Calculations on NbRu2 [P-6m2] with r2SCAN meta-GGA yield a calculated energy band gap of 0.0 eV.